r²SCAN run on cubic ZrN (Fm3̄m, no. 225), under [100] uniaxial compressive stress (remark: past the first instability in r2SCAN) finished: ε_trans (⊥ load, ⊥ [010]) at ε_axial = −14% = 3.2 %, ε_trans (⊥ load, ⊥ [010]) at ε_axial = −16% = 3.9 %, ε_trans (⊥ load, ⊥ [010]) at ε_axial = −18% = 4.8 %, ε_trans (⊥ load, ⊥ [010]) at ε_axial = −20% = 5.8 %, ε_trans (⊥ load, ⊥ [010]) at ε_axial = −22% = 7.2 %, ε_trans (⊥ load, ⊥ [010]) at ε_axial = −23% = 9.0 %
r²SCAN molecular dynamics run on clean W(110), one impact of a neutral 25 eV Kr atom, θi = 0° from the normal, aim point 0.1 Å off the topmost W, impact parameter b = 0.10 Å (top W) and 1.48 Å (W, 2.1 Å deep), T_slab = 0 K (remark: one trajectory, not a mean) finished: final translational energy E_f of scattered Kr = 6.21 eV, scattered Kr energy normalized to its incident energy = 24.9 %, angle between the outgoing direction of the reflected Kr and the surface normal = 9 °, scattering angle θ of reflected krypton (from the direction of incidence) = 171 °
r²SCAN-D4/SMD//B3LYP-D4 run on reaction in which HF, acting with HCl, splits the Si–O bond of Si(CH₃)(OH)₂–OSi(OH)₃ (a cluster model of a low-dielectric-constant organosilicate) in water, reactants plus 3 explicit H2O, preformed etchant complex conc. 1 M, associative mechanism, alt. to lowest path found (remark: this method missed its lab check) finished: Gibbs free energy barrier at 25 °C (largest rise from the reactants or any preceding minimum) = 50.3 kJ/mol
optB88-vdW on rev-vdW-DF2 geometries run on clean Ag(111), ordered monolayer of the sulfonic acid C12H26O3S (R-SO3H → RSO3* + ½ H2, R = dodecyl), 2-molecule cell, 3.97 molecules/nm² (remark: not checked against measurements; noisy by about 0.05 eV) finished: work function of the bare surface = 4.81 eV
r²SCAN run on Al on Ga's site with added H near the interface of amorphous Al2O3 on β-Ga2O3(-201), site 7.0 Å deep in the β-Ga₂O₃ layer from interface 1 (remark: one site in one model; its depth differs with its charge; not checked against measurements) finished: binding energy (positive if bound) relative to a free H atom (Fermi level at the VBM of β-Ga2O3) = 4.46 eV, binding energy (positive if bound) relative to a free H atom (Fermi level at mid-gap of β-Ga2O3) = 2.95 eV, binding energy (positive if bound) relative to a free H atom (Fermi level at the CBM of β-Ga2O3) = 1.44 eV
HISS run on A-La₂O₃, Sn incorporated on the La sublattice, spin state with total moment 0 μB for defect charge -1 and 1 μB for defect charge -2, metastable form of the defect at charge -1 (remark: one charge is never the lowest (negative U); one vibration describes it poorly; from an extrapolated curve; such values missed their lab check) finished: HR factor, q = -2, starting at the q = -1 geometry = 92
PBEsol ΔSCF on HSE06 geometries run on SiO2 on the polar faces of GaN, added F atom (bonded to 1 Si at 1.68 Å and 1 Ga at 2.09 Å with an angle of 120°; 1.0 Å into the amorphous SiO2 from the interface at the Ga face (0001) of GaN) at an O vacancy with added F (charge 0; spin moment 1 μB; 1.0 Å into the amorphous SiO2 from the interface at the Ga face (0001) of GaN) in a stack (remark: atoms' shifts narrowly missed their lab check; one small model of the interface; the mean of any spin-split line) finished: F 1s line position on the binding-energy scale (GaN VBM at zero, calibrated to one measured line) = 685.37 eV
r²SCAN run on hexagonal TaN (P6̄2m, no. 189), diffusion of interstitial Ga finished: net atomic charge of Ga from Bader analysis, lowest-energy state = -0.48 e, μ(Ga) in the lowest-energy state = 0 Bohr magnetons, ΔV_rel (ground state) = 19.0 Å^3, shortest Ga-N distance in the lowest-energy state = 1.99 Å, shortest Ga-Ta distance in the lowest-energy state = 2.33 Å